Relaxed structures from a DFT study of interstitial O near the interface of amorphous HfO2 on amorphous In3GaZn2O8

They can include metastable forms and reference structures, such as a clean host or a free molecule. Learned potentials proposed many of the starting structures, and made any amorphous part.

A periodic cell (Ga10Hf40In30O161Zn20, net moment 2 μB), relaxed in r2SCAN:
261
Lattice="11 0 0 0 11 0 0 0 26.6804" pbc="T T T"
In 1.818 9.214 0.201
O 4.366 5.72 0.327
O 5.004 0.018 0.474
O 3.57 8.273 0.74
Ga 0.782 4.096 0.766
O 10.401 5.361 0.835
In 9.59 1.764 0.937
Zn 5.263 1.822 1.059
O 0.466 7.724 1.129
O 7.002 5.317 1.446
Zn 6.928 7.408 1.48
O 7.148 9.685 1.521
O 8.865 7.396 1.615
O 0.905 10.175 1.849
In 1.954 0.95 1.923
O 0.566 2.581 1.924
In 9.926 9.26 1.857
O 1.869 5.09 2.002
In 4.934 9.559 1.994
In 3.689 6.523 2.079
O 3.537 2.23 2.321
O 9.32 0.207 2.407
Zn 5.848 4.151 2.405
In 8.903 5.276 2.35
Ga 0.784 6.538 2.555
O 9.099 3.167 2.681
O 6.138 2.296 2.756
O 5.433 7.621 2.847
O 3.278 10.508 2.972
Zn 7.537 10.852 3.023
Zn 2.921 3.806 3.244
O 2.252 7.353 3.339
O 4.512 5.024 3.466
Zn 4.471 1.109 3.74
O 10.46 5.989 3.676
In 1.819 9.299 3.827
O 5.807 10.62 3.785
Zn 7.695 2.507 3.869
O 10.745 8.943 3.898
In 10.931 3.176 3.973
O 7.841 5.648 4.212
O 8.275 9.299 4.199
O 0.627 1.138 4.283
In 9.956 10.805 4.625
In 5.623 6.448 4.695
In 9.172 7.463 4.673
O 8.164 0.875 4.8
O 1.798 3.807 4.808
O 3.536 1.305 5.404
In 6.644 9.56 5.523
O 9.777 3.688 5.616
O 7.033 3.11 5.663
Ga 8.105 4.661 5.801
O 3.789 6.791 5.833
O 7.022 7.561 5.796
O 1.974 9.205 5.92
In 1.558 1.238 6.201
In 2.556 5.123 6.246
O 6.192 5.309 6.389
O 4.762 9.629 6.505
O 10.719 -0.001 6.583
O 9.914 7.975 6.55
Ga 3.418 8.351 6.718
Ga 4.269 0.391 6.822
In 7.674 1.409 6.827
Zn 5.504 3.49 6.89
Zn 0.376 9.136 7.022
O 7.549 10.373 7.206
O 5.603 1.532 7.374
O 8.74 5.357 7.413
O 3.814 4.092 7.507
O 0.986 5.502 7.489
In 10.509 3.976 7.675
O 2.752 0.389 7.848
O 0.843 2.3 7.9
Ga 9.093 7.111 7.904
O 9.052 2.289 8.065
Zn 6.475 6.034 8.141
O 2.97 8.052 8.513
In 10.32 0.551 8.585
O 6.354 4.008 8.79
O 7.526 7.59 8.783
O 0.565 9.723 8.915
Zn 1.366 6.649 9.024
In 7.059 9.735 9.128
O 10.356 7.01 9.256
Zn 5.429 1.305 9.404
Zn 2.097 2.054 9.37
In 2.676 9.967 9.464
In 4.366 4.421 9.579
O 4.941 10.389 9.596
O 7.286 1.109 9.75
O 5.333 6.365 9.738
O 9.102 10.016 9.749
In 8.017 3.291 9.77
O 10.007 4.232 9.787
O 3.998 2.422 9.892
O 2.683 5.61 10.177
Ga 10.532 8.756 10.29
O 10.443 1.231 10.518
In 3.74 7.347 10.643
O 2.288 0.532 10.739
Ga 9.768 5.905 10.776
O 1.245 7.815 10.783
In 6.984 7.068 11.033
O 1.646 3.019 11.165
O 7.975 5.257 11.164
O 6.597 9.093 11.152
In 8.58 0.551 11.297
O 9.15 7.658 11.34
O 3.469 9.155 11.545
In 10.611 3.054 11.637
Ga 5.106 10.126 11.587
O 8.491 2.686 11.787
Zn 0.763 0.379 11.869
In 3.55 1.944 11.947
O 4.048 4.082 12.077
In 2.037 4.851 12.077
O 10.827 9.679 12.076
O 5.41 0.892 12.239
O 10.852 5.239 12.163
O 5.236 6.817 12.445
In 1.358 8.324 12.806
Zn 8.085 4.244 12.915
In 9.123 8.774 13.121
O 8.056 10.66 13.055
O 10.786 1.49 13.161
Ga 4.977 5.154 13.212
O 2.257 6.471 13.442
O 2.583 0.984 13.56
O 5.169 9.846 13.649
O 6.404 4.167 13.762
O 1.206 3.886 13.925
O 10.674 7.548 13.932
Zn 5.802 8.019 13.947
O 7.66 7.64 14
Hf 6.341 0.413 14.213
O 9.26 4.623 14.401
Hf 0.069 5.633 14.386
Zn 3.364 10.371 14.358
Zn 9.767 0.71 14.71
Hf 1.169 2.03 14.694
O 2.248 8.77 14.701
O 4.326 5.319 14.967
O 5.212 1.953 15.066
O 8.054 0.448 15.403
Hf 3.109 6.962 15.384
O 0.464 10.932 15.382
Zn 8.302 6.725 15.527
O 10.424 2.418 15.688
Hf 5.829 3.925 15.734
O 4.879 7.977 15.667
O 1.52 5.828 15.951
O 2.461 2.409 16.216
O 5.809 10.765 16.15
O 10.024 5.986 16.255
O 3.091 10.759 16.3
O 7.498 2.834 16.357
Hf 9.271 3.9 16.41
O 6.961 5.472 16.363
Hf 1.356 9.748 16.675
Hf 4.334 1.246 16.826
O 7.646 7.968 17.021
Hf 5.805 8.944 17.183
Hf 7.792 0.957 17.324
O 4.677 3.432 17.319
O 2.495 7.844 17.314
O 10.796 8.315 17.386
O 0.116 4.12 17.614
Hf 0.63 6.444 17.695
O 9.482 10.71 17.66
Hf 2 3.343 17.904
O 8.623 4.667 18.207
O 5.938 1.299 18.296
O 9.224 2.091 18.277
Hf 7.081 6.038 18.331
Hf 9.03 8.835 18.328
O 5.301 7.404 18.419
O 4.49 9.913 18.525
O 7.219 10.052 18.508
O 1.287 10.685 18.481
O 3.357 1.917 18.667
O 2.184 5.183 18.755
O 0.889 2.15 19.126
Hf 10.479 0.578 19.239
O 5.976 4.843 19.338
Hf 3.59 8.165 19.348
Hf 5.234 3.026 19.422
Hf 10.038 3.69 19.438
O 10.674 5.883 19.522
O 8.346 7.209 19.48
O 1.471 7.727 19.746
O 10.004 9.502 20.004
Hf 5.904 10.722 20.028
Hf 2.5 0.692 20.078
O 6.824 2.46 20.487
O 4.517 1.061 20.716
O 9.82 1.955 20.72
O 8.707 4.528 20.732
Hf 1.526 5.787 20.657
O 3.621 6.617 20.668
O 2.72 9.718 20.729
O 5.098 9.069 20.919
O 0.641 0.199 21.013
O 4.287 3.716 21.131
O 0.478 4.005 21.052
Hf 9.297 6.37 21.14
Hf 0.702 9.09 21.195
O 7.34 10.69 21.382
O 2.298 1.945 21.711
O 0.105 6.994 21.897
Hf 7.488 3.495 21.98
Hf 0.315 2.157 22.088
O 8.035 7.644 22.086
Hf 4.413 5.519 22.204
O 6.425 5.225 22.375
O 2.272 5.645 22.549
Hf 4.146 2.182 22.637
Hf 3.912 9.15 22.579
Hf 8.219 9.556 22.661
O 1.97 8.576 22.827
O 10.233 9.416 22.808
O 4.162 0.055 23.106
O 8.872 5.394 23.09
O 6.186 2.374 23.238
O 8.903 2.628 23.266
O 4.82 7.386 23.279
O 4.057 4.089 23.622
O 0.609 0.683 23.744
O 0.445 3.263 23.818
Hf 7.276 6.614 23.792
Hf 1.367 6.877 23.827
O 7.289 8.68 24.267
O 8.632 10.936 24.26
Hf 9.739 4.212 24.545
O 3.248 1.911 24.574
Hf 7.529 1.726 24.657
Hf 10.514 10.259 24.712
O 6.145 0.191 24.893
O 10.945 5.915 24.898
O 3.759 9.204 24.874
O 5.785 5.809 24.996
O 2.828 6.336 25.071
Hf 4.128 0.149 25.239
Hf 1.175 1.908 25.285
O 0.582 8.5 25.254
O 8.048 3.528 25.477
O 8.406 6.298 25.492
Hf 3.867 4.277 25.6
Hf 4.525 7.38 25.582
Hf 7.302 9.944 26.085
O 10.841 0.57 26.219
O 10.594 3.096 26.198
O 2.147 3.544 26.308
Zn 6.792 4.723 26.303
O 9.292 9.182 26.293
O 2.373 0.32 26.429
O 5.339 3.162 26.368
Hf 10.036 7.095 26.353
O 7.904 0.979 26.606
O 6.138 8.262 26.559

A periodic cell (Ga10Hf40In30O161Zn20, charge -2), relaxed in r2SCAN:
261
Lattice="11 0 0 0 11 0 0 0 26.6804" pbc="T T T"
O 4.491 5.638 0.133
O 10.21 4.96 0.222
In 1.744 9.035 0.335
O 3.591 8.188 0.599
O 5.068 10.935 0.571
In 9.525 1.78 0.977
Ga 0.784 4.187 1.009
O 0.653 7.247 1.04
Zn 4.858 1.814 1.122
O 7.008 5.281 1.366
Zn 7.019 7.408 1.359
O 7.433 9.55 1.413
O 9.002 7.251 1.554
O 0.5 2.439 1.732
In 9.53 9.381 1.817
O 2.259 4.969 1.948
In 3.889 6.376 1.928
O 0.636 9.887 1.925
In 1.745 0.769 2.003
In 4.713 9.418 2.01
Zn 7.084 0.352 2.103
In 8.927 5.147 2.148
Zn 6.001 4.041 2.386
O 9.12 0.389 2.473
O 3.423 2.03 2.467
O 6.273 2.171 2.502
O 8.984 3.074 2.74
O 10.914 4.926 2.692
Ga 1.067 6.396 2.724
O 5.511 7.56 2.689
O 2.985 10.298 3.001
O 2.588 7.429 3.119
Zn 3.109 3.734 3.331
O 4.725 4.954 3.473
O 5.726 10.615 3.518
Zn 4.151 0.734 3.825
In 1.385 8.979 3.829
Zn 7.608 2.352 3.924
In 10.982 3.277 3.948
O 9.981 9.279 3.928
O 0.672 1.235 4.207
O 8.298 5.656 4.189
O 0.321 7.095 4.278
In 9.848 0.228 4.518
In 5.7 6.609 4.636
In 9.303 7.462 4.726
O 1.883 3.894 4.798
O 7.245 8.033 4.948
O 7.894 0.689 4.978
In 6.634 9.91 5.309
O 3.482 1.327 5.486
O 7.091 3.135 5.651
O 9.863 3.607 5.653
O 3.824 6.927 5.727
Ga 8.194 4.66 5.773
O 1.847 9.382 5.833
In 1.531 1.125 6.207
In 2.555 5.28 6.174
O 6.394 5.532 6.271
O 4.742 9.72 6.361
O 10.632 0.098 6.517
Ga 3.344 8.495 6.556
O 9.783 8.101 6.662
Zn 5.526 3.652 6.787
Ga 4.262 0.432 6.903
In 7.601 1.455 6.968
Zn 0.287 9.211 6.991
O 7.409 10.381 7.224
O 5.545 1.628 7.407
O 3.856 4.293 7.435
O 8.859 5.326 7.41
O 1.022 5.526 7.506
In 10.591 3.972 7.669
O 2.745 0.326 7.922
O 0.859 2.251 7.919
Ga 9.136 7.055 7.957
O 9.064 2.339 8.09
Zn 6.374 6.066 8.103
O 2.857 8.101 8.301
In 10.307 0.604 8.561
O 6.348 4.116 8.762
O 7.519 7.536 8.771
O 0.496 9.792 8.882
Zn 1.47 6.735 8.976
In 7.016 9.665 9.092
Zn 2.14 1.938 9.344
O 10.412 7.025 9.299
Zn 5.405 1.329 9.409
In 4.308 4.482 9.484
In 2.641 9.815 9.523
O 4.976 10.401 9.605
O 7.27 1.243 9.72
O 9.037 10.038 9.736
In 8.008 3.372 9.751
O 10.039 4.244 9.802
O 5.261 6.436 9.791
O 3.985 2.475 9.884
O 2.65 5.636 10.226
Ga 10.505 8.808 10.251
O 10.421 1.209 10.523
O 2.322 0.466 10.75
O 1.339 8.016 10.704
Ga 9.799 5.911 10.781
In 6.994 7.053 10.979
In 3.753 7.197 11.082
O 1.643 2.961 11.186
O 7.999 5.256 11.17
O 6.638 9.087 11.17
In 8.516 0.573 11.252
O 9.151 7.661 11.331
In 10.599 3.036 11.602
O 3.55 9.156 11.59
Ga 5.152 10.137 11.572
Zn 0.761 0.389 11.839
O 8.491 2.698 11.778
In 3.564 1.932 11.933
O 4.047 4.065 12.124
In 2.034 4.786 12.102
O 10.803 9.694 12.064
O 5.435 0.9 12.238
O 10.873 5.248 12.172
O 5.389 6.762 12.53
In 1.352 8.354 12.777
Zn 8.041 4.216 12.908
O 8.071 10.702 13.048
In 9.127 8.798 13.095
O 10.812 1.494 13.153
O 2.583 6.587 13.173
Ga 4.976 5.109 13.276
O 2.611 0.998 13.568
O 5.214 9.86 13.674
O 6.395 4.108 13.814
O 10.714 7.516 13.862
O 1.216 3.916 13.95
Zn 5.87 8.047 13.979
O 7.724 7.702 14.073
Hf 6.36 0.432 14.234
Zn 3.384 10.379 14.343
O 9.216 4.583 14.398
Hf 10.986 5.601 14.367
O 2.261 8.779 14.641
Zn 9.784 0.69 14.687
Hf 1.178 2.022 14.69
O 4.314 5.31 15.011
O 5.201 1.937 15.102
Hf 3.139 7.015 15.344
O 8.079 0.442 15.409
O 0.487 10.923 15.375
Zn 8.293 6.725 15.577
O 10.425 2.397 15.664
O 4.91 7.984 15.674
Hf 5.813 3.91 15.793
O 1.496 5.915 15.805
O 2.458 2.361 16.221
O 10.013 5.968 16.23
O 5.852 10.769 16.178
O 3.115 10.719 16.295
O 7.486 2.82 16.378
Hf 9.273 3.865 16.412
O 6.937 5.478 16.379
Hf 1.365 9.749 16.708
Hf 4.341 1.203 16.867
O 7.663 7.959 17.05
O 2.486 7.845 17.239
Hf 5.83 8.944 17.209
Hf 7.803 0.933 17.337
O 4.624 3.404 17.341
O 10.804 8.301 17.385
O 0.165 4.112 17.552
Hf 0.667 6.428 17.638
O 9.495 10.708 17.674
Hf 2.05 3.324 17.902
O 8.66 4.677 18.169
O 5.951 1.29 18.323
O 9.242 2.1 18.253
Hf 7.115 6.029 18.353
O 5.336 7.412 18.441
Hf 9.052 8.825 18.353
O 4.521 9.923 18.516
O 7.237 10.047 18.522
O 1.279 10.696 18.487
O 3.362 1.873 18.687
O 2.209 5.197 18.68
O 0.901 2.169 19.124
Hf 10.484 0.594 19.265
O 5.982 4.816 19.29
Hf 10.081 3.694 19.422
Hf 3.652 8.181 19.422
Hf 5.249 3.012 19.476
O 10.716 5.884 19.463
O 8.392 7.19 19.489
O 1.546 7.747 19.73
O 10.005 9.52 20.009
Hf 5.905 10.745 20.042
Hf 2.477 0.738 20.151
O 6.829 2.444 20.52
O 8.684 4.499 20.646
Hf 1.573 5.794 20.619
O 3.675 6.557 20.618
O 9.83 1.99 20.717
O 2.719 9.762 20.738
O 4.503 1.051 20.757
O 5.074 9.075 20.918
O 0.619 0.21 21.03
O 0.466 4.047 21.041
O 4.268 3.7 21.136
Hf 9.362 6.295 21.142
Hf 0.706 9.101 21.188
O 7.352 10.651 21.367
O 2.258 1.971 21.775
O 0.162 6.996 21.829
Hf 7.564 3.477 22.029
O 8.149 7.596 22.066
Hf 0.259 2.216 22.196
Hf 4.441 5.512 22.228
O 6.448 5.209 22.308
O 2.296 5.636 22.499
Hf 3.874 9.22 22.609
Hf 8.254 9.522 22.642
Hf 4.135 2.189 22.698
O 1.948 8.636 22.822
O 10.264 9.38 22.794
O 8.898 5.237 23.03
O 4.108 0.124 23.163
O 6.192 2.351 23.241
O 4.638 7.396 23.208
O 8.914 2.531 23.277
O 4.036 4.069 23.633
O 0.533 0.691 23.775
Hf 7.399 6.542 23.763
Hf 1.411 6.883 23.784
O 0.436 3.317 23.869
O 7.246 8.627 24.166
O 8.617 10.845 24.285
Hf 7.555 1.706 24.678
O 3.184 1.93 24.669
O 10.931 6.006 24.703
Hf 10.521 10.171 24.745
Hf 9.714 4.271 24.785
O 5.832 5.86 24.809
O 3.806 9.227 24.814
O 6.112 0.185 24.919
O 2.804 6.245 25.06
Hf 4.11 0.145 25.318
O 0.65 8.463 25.272
Hf 1.045 1.824 25.374
O 7.821 3.584 25.393
O 8.495 6.264 25.407
Hf 4.548 7.351 25.45
Hf 3.603 4.205 25.571
O 10.214 2.613 25.894
Hf 7.28 9.831 25.998
O 9.29 9.042 26.18
O 10.921 0.301 26.322
O 1.854 3.571 26.281
Zn 6.484 4.662 26.26
Hf 10.148 7.062 26.328
O 5.067 3.11 26.426
O 6.113 8.194 26.452
O 2.41 0.222 26.586
O 7.856 0.898 26.647

A periodic cell (Ga10Hf40In30O161Zn20, charge -2), relaxed in r2SCAN:
261
Lattice="11 0 0 0 11 0 0 0 26.6804" pbc="T T T"
O 4.388 5.675 0.282
In 1.721 9.161 0.344
O 5.05 10.964 0.526
O 10.288 5.166 0.609
O 3.536 8.219 0.712
Ga 0.813 4.122 0.814
In 9.602 1.785 0.945
O 0.631 7.428 1.017
Zn 4.963 1.825 1.084
O 6.997 5.247 1.44
Zn 6.932 7.319 1.397
O 8.902 7.281 1.536
O 7.404 9.607 1.45
O 0.538 2.581 1.887
O 1.946 5.025 2.036
In 3.697 6.418 2.047
In 4.904 9.439 1.963
O 0.669 10.038 2.006
In 1.774 0.863 2.072
In 9.546 9.267 2.083
Zn 7.249 0.351 2.322
In 8.924 5.204 2.288
O 3.466 2.105 2.414
Zn 5.907 4.057 2.448
O 9.263 0.389 2.454
O 6.283 2.176 2.542
O 9.028 3.118 2.714
Ga 0.786 6.574 2.704
O 5.452 7.536 2.773
O 3.143 10.351 2.934
Zn 2.949 3.757 3.321
O 2.386 7.245 3.406
O 4.577 4.943 3.488
O 10.647 5.391 3.504
O 10.823 8.053 3.62
O 5.819 10.61 3.561
Zn 4.323 0.839 3.749
In 1.685 9.131 3.833
Zn 7.663 2.452 3.935
In 10.923 3.349 3.949
O 8.722 9.447 4.125
O 0.657 1.215 4.204
O 7.987 5.701 4.226
In 9.857 0.162 4.57
In 5.652 6.525 4.718
In 9.082 7.489 4.767
O 7.959 0.835 4.977
O 1.855 3.684 4.95
In 6.831 9.851 5.278
O 3.539 1.309 5.398
O 7.043 7.846 5.509
O 6.993 3.133 5.633
O 9.745 3.598 5.669
Ga 8.063 4.661 5.81
O 3.818 6.812 5.874
O 1.938 9.174 5.895
In 1.581 1.441 6.148
In 2.566 5.166 6.268
O 6.236 5.379 6.363
O 4.8 9.681 6.399
O 10.754 0.111 6.511
O 9.918 8.022 6.597
Ga 3.461 8.418 6.671
Ga 4.265 0.393 6.82
In 7.595 1.498 6.941
Zn 5.439 3.571 6.855
Zn 0.35 9.236 6.984
O 7.527 10.418 7.213
O 5.538 1.573 7.414
O 8.775 5.39 7.399
O 0.958 5.56 7.468
O 3.741 4.106 7.562
In 10.494 4.014 7.667
O 2.731 0.441 7.831
O 0.831 2.347 7.924
Ga 9.107 7.126 7.929
O 9.041 2.337 8.125
Zn 6.431 6.074 8.097
In 10.328 0.61 8.542
O 2.984 8.112 8.485
O 6.347 4.058 8.81
O 7.52 7.592 8.779
O 0.542 9.779 8.892
Zn 1.36 6.682 9.001
In 7.038 9.733 9.077
O 10.36 7.042 9.286
Zn 5.396 1.319 9.399
Zn 2.123 2.085 9.351
In 2.655 10.014 9.428
In 4.36 4.452 9.57
O 4.91 10.4 9.603
O 5.318 6.412 9.731
O 9.085 10.04 9.735
O 7.255 1.159 9.752
In 7.998 3.343 9.795
O 10.006 4.274 9.806
O 3.996 2.454 9.928
O 2.672 5.645 10.18
Ga 10.522 8.801 10.273
O 10.435 1.243 10.506
In 3.716 7.405 10.589
O 2.291 0.55 10.74
O 1.27 7.88 10.75
Ga 9.767 5.934 10.797
In 6.974 7.091 11.01
O 6.596 9.123 11.128
O 1.645 3.037 11.172
O 7.972 5.284 11.19
In 8.559 0.564 11.261
O 9.138 7.685 11.348
In 10.61 3.069 11.619
O 3.472 9.167 11.588
Ga 5.102 10.143 11.581
Zn 0.751 0.399 11.841
O 8.496 2.701 11.797
In 3.551 1.962 11.959
O 4.045 4.103 12.098
In 2.043 4.871 12.073
O 10.832 9.695 12.067
O 10.862 5.267 12.173
O 5.41 0.902 12.251
O 5.267 6.829 12.457
In 1.385 8.352 12.788
Zn 8.087 4.256 12.925
O 8.07 10.689 13.043
In 9.137 8.799 13.122
O 10.803 1.504 13.154
Ga 4.989 5.172 13.22
O 2.255 6.486 13.441
O 2.6 1.002 13.574
O 5.189 9.857 13.661
O 6.404 4.162 13.769
O 1.214 3.902 13.935
O 10.696 7.575 13.925
Zn 5.817 8.029 13.947
O 7.682 7.688 14.038
Hf 6.355 0.42 14.216
O 9.27 4.642 14.398
Hf 0.085 5.658 14.383
Zn 3.379 10.385 14.361
Zn 9.778 0.707 14.692
Hf 1.174 2.044 14.691
O 2.266 8.784 14.692
O 4.335 5.329 14.976
O 5.22 1.951 15.074
O 8.072 0.433 15.403
Hf 3.118 6.979 15.382
O 0.474 10.931 15.379
Zn 8.318 6.73 15.536
O 10.419 2.408 15.678
Hf 5.834 3.923 15.744
O 4.893 7.983 15.667
O 1.532 5.842 15.943
O 2.463 2.402 16.221
O 5.831 10.77 16.161
O 10.043 5.994 16.251
O 3.105 10.759 16.306
O 7.51 2.829 16.35
Hf 9.284 3.903 16.397
O 6.969 5.473 16.359
Hf 1.365 9.754 16.683
Hf 4.35 1.24 16.843
O 7.66 7.957 17.033
Hf 5.82 8.939 17.188
Hf 7.804 0.945 17.326
O 4.681 3.415 17.321
O 2.505 7.851 17.301
O 10.809 8.314 17.39
O 0.132 4.102 17.594
Hf 0.652 6.444 17.699
O 9.493 10.704 17.666
Hf 2.015 3.329 17.913
O 8.643 4.664 18.182
O 5.955 1.29 18.309
O 9.224 2.078 18.289
Hf 7.104 6.03 18.334
Hf 9.043 8.826 18.338
O 5.321 7.398 18.419
O 4.511 9.904 18.52
O 7.233 10.043 18.511
O 1.287 10.687 18.482
O 3.367 1.898 18.676
O 2.195 5.177 18.737
O 0.893 2.145 19.13
Hf 10.482 0.572 19.26
O 5.983 4.832 19.316
Hf 10.054 3.677 19.434
Hf 3.613 8.156 19.371
Hf 5.258 3.016 19.451
O 10.688 5.865 19.504
O 8.37 7.193 19.484
O 1.492 7.714 19.734
O 10.01 9.501 20.003
Hf 5.909 10.705 20.037
Hf 2.499 0.693 20.104
O 6.832 2.453 20.52
O 3.642 6.58 20.644
O 4.519 1.032 20.73
O 9.828 1.956 20.737
O 8.684 4.5 20.679
Hf 1.541 5.775 20.656
O 2.724 9.716 20.719
O 5.093 9.044 20.91
O 0.641 0.185 21.02
O 0.476 4.007 21.047
O 4.276 3.685 21.124
Hf 9.32 6.316 21.149
Hf 0.707 9.078 21.198
O 7.347 10.636 21.381
O 2.293 1.931 21.739
O 0.125 6.973 21.874
Hf 7.548 3.472 22.029
Hf 0.306 2.163 22.143
O 8.076 7.585 22.088
Hf 4.419 5.487 22.208
O 6.427 5.175 22.372
O 2.287 5.632 22.532
Hf 3.914 9.137 22.597
Hf 4.158 2.143 22.668
Hf 8.231 9.506 22.668
O 1.976 8.572 22.808
O 10.247 9.375 22.799
O 8.876 5.277 23.044
O 4.163 0.042 23.126
O 6.202 2.338 23.245
O 4.773 7.347 23.25
O 8.929 2.577 23.317
O 4.046 4.04 23.611
O 0.58 0.669 23.749
O 0.46 3.269 23.837
Hf 7.314 6.544 23.802
Hf 1.387 6.868 23.833
O 7.267 8.613 24.232
O 8.626 10.876 24.257
O 3.239 1.854 24.613
Hf 7.535 1.669 24.684
Hf 9.73 4.22 24.66
Hf 10.519 10.192 24.738
O 10.951 5.925 24.828
O 3.793 9.17 24.834
O 6.133 0.15 24.921
O 5.793 5.777 24.962
O 2.827 6.259 25.053
Hf 4.127 0.091 25.292
Hf 1.155 1.84 25.314
O 0.645 8.488 25.251
O 8.465 6.205 25.429
O 7.986 3.492 25.49
Hf 3.794 4.252 25.579
Hf 4.523 7.344 25.559
O 10.554 2.936 26.128
Hf 7.326 9.845 26.071
O 9.297 9.074 26.18
O 10.884 0.446 26.253
O 2.089 3.526 26.293
Zn 6.69 4.638 26.316
O 5.236 3.115 26.379
Hf 10.095 7.081 26.371
O 2.385 0.241 26.539
O 6.088 8.217 26.532
O 7.925 0.916 26.622
